Simulation summary

pristine TiN(100), reaction [C4H6O2]H* + RuO4 → [C4H6O2]ORuO2(OH)* at a full inhibitor layer of butanoic acid (bound by nPrCOOH → C4H7O2* + ½ H2; 5.6 per nm²), 1.78 nm² surface unit cell, gas-phase pressure of 10 Pa by transition-state theory on r2SCAN+rVV10 (remark: not checked against measurements; an unconfirmed saddle; each molecule is taken to wait as the bound ion; with estimated vibrations) → log10(k_−1/s⁻¹) for the reverse step at 250 °C -1.2
Si(100)-(2×1) with two H per dimer, one on each dimer atom, reaction Si-H* + MoOCl4 → Si-Cl* + MoHOCl3, 1.18 nm² surface unit cell, gas-phase pressure of 10 Pa by transition-state theory on HSE06-D3(BJ)//r2SCAN+rVV10 (remark: r2SCAN+rVV10 missed its lab check on sticking probabilities) → log10(k_−1/s⁻¹) for the reverse step at 250 °C 4.7, base-10 logarithm of the reactive sticking coefficient, 250 °C -4.0